DFT results

r²SCAN gives TaGeC2 (P3m1, No. 156) a mean density of states in a window of roughly ±0.4 eV centred on EF of 0.167 states/eV per atom.